(100)-oriented aluminum with 0.8 × 10¹⁴ fluorine atoms/cm² added to its bare surface, recoil ejection of AlF from the surface, outward-normal kick to the whole AlF group incl. shared ligands, 8 Al-Al and 1 F-Al bonds to the surface, Al 1.16 Å below the highest atom, 1.27 nm² cell, 0 K, single trajectory at 3.124 eV recoil / r²SCAN molecular dynamics / PE gain (t = 15.23 fs) 0.46 eV / PE gain (t = 30.71 fs) 0.93 eV / PE gain (t = 48.32 fs) 1.31 eV / PE gain (t = 68.95 fs) 1.63 eV / PE gain (t = 90.76 fs) 1.86 eV / PE gain (t = 121.82 fs) 2.17 eV
gallium zinc oxide (amorphous, 1 Ga per 2 Zn), O atom (neighbours Ga at 1.91 Å (which has 4 O), Zn at 2.01 Å (3 O), Zn at 2.01 Å (4 O), Zn at 2.01 Å (4 O); 2.94 Å from the defect) at an O vacancy holding one H (charge +1; as H on metal; the missing O was bonded to 1 Ga and 3 Zn; nearest metals Zn at 1.7 Å, Zn at 2.3 Å, Zn at 2.5 Å, Zn at 2.6 Å and Ga at 3.3 Å) / r²SCAN ΔSCF (remark: not checked against measurements; a learned potential made the glass; includes a lasting rearrangement of the glass; without the cell's charged background, about 0.2 eV higher per unit of positive charge) / oxygen 1s core-level binding energy minus its mean value in the film without defects 0.19 eV
CH3CH2OH* → CH2CH2OH* + H* on Ru(0001) precovered with 1.3 dmpd nm⁻², 1.59 nm² cell, dmpd: 2,4-dimethylpentadienyl / rev-vdW-DF2 / C-H bond length in the transition state (breaking bond) 1.50 Å / modulus of the imaginary harmonic frequency of the transition structure on a rigid slab 961 cm^-1 / total net Bader charge of the adsorbed species in the TS geometry -0.19 e / zero-point energy correction to the forward activation energy -0.15 eV
bare TiN(100), surface N atom (bonded to 5 Ti, and to Si of the adsorbate; level with the adsorbate-free surface's top heavy atom) beside intact adsorbed SiH2, coverage 0.86 per nm² / RPBE ΔSCF on r²SCAN+rVV10 geometries (remark: its lab check passed, but had no case like this) / N 1s core-level binding energy relative to E_F (calibrated against one experimental peak) 397.49 eV / N 1s relative binding energy (substrate line set to zero) 0.27 eV
the gas-phase dissociation PMe2(SiMe3)⁺ → PMe2⁺ + SiMe3 / ωB97M-V//ωB97X-D3(BJ) (remark: not checked against measurements) / ΔE_diss(0 K) 3.61 eV
wurtzite AlN (P63mc), C-for-N substitution complexed with a Ge-for-Al substitution, charge +1, spin 1/2, about Cs symmetry, nucleus: N with 4 Al at 1.86 to 1.91 Å, 3.15 Å from the atom with the most spin, mean of 2 alike / r²SCAN on HSE06 geometries / spin density integrated over the atom's Voronoi cell 0.029 electrons
H diffusion along the Σ5 (001) twist grain boundary in fcc Ir / DFT-r2SCAN (remark: this method missed its lab check) / segregation energy from the Ir lattice interior, most stable bulk site as reference (negative = stable segregation) -0.73 eV
alpha-quartz SiO2, B-for-Si substitution complexed with a Ge-for-Si substitution, overall spin moment 2 μB when the defect charge is +1, 1 μB when it is 0, metastable arrangement when it is 0 / HISS (remark: such values missed their lab check) / relaxation energy in charge state 0, from the equilibrium geometry of charge state +1 2.17 eV